{"formula": "TiNbN2", "sg": "I4_1/amd", "xc": "optB88-vdW", "remark": "doubtful: it includes the strain energy of another functional's geometry", "formation energy [eV per atom]": -1.64}
{"formula": "spinel CdRh2O4", "xc": "HSE06@PBE", "calculated band gap [eV]": 2.46}
{"formula": "Li4AgCuSb2", "sg": "R3m", "case": "(11-20)-oriented surface, 11.5 Å thick layer", "xc": "GGA-PBEsol", "ionization energy [eV]": 3.63}
{"formula": "indium disilicate (In2Si2O7)", "sg": "C2/m", "case": "(1 1 0)-oriented surface, 5.2 Å thick layer", "xc": "PBE+D3", "remark": "doubtful: it includes the strain energy of another functional's geometry", "surface energy [J/m²]": 1.16}
{"formula": "HfZrTi2O8", "sg": "Imm2", "xc": "GGA-PBEsol", "calculated widest gap near the Fermi level [eV]": 2.217, "calculated gap between filled and empty levels [eV]": 2.217}
{"formula": "CuPt-ordered GaAlAs2", "case": "neutral aluminum-on-gallium antisite (AlGa), 28-atom supercell, elemental reference states", "xc": "GGA-PBEsol", "formation energy [eV]": -0.25}
{"formula": "SnGe4C5", "sg": "F222", "xc": "HSE", "calculated band gap [eV]": 2.19}
{"formula": "Ti2Sn2AsSe7", "sg": "P3m1", "case": "well-separated dopants", "xc": "PBE+D3(BJ)", "interaction energy of the pair (negative for attraction) [eV]": -0.229}